K2BiCPO7 in #11
functional: optB88-vdW
calculated direct gap Eg,dir: 3.978 eV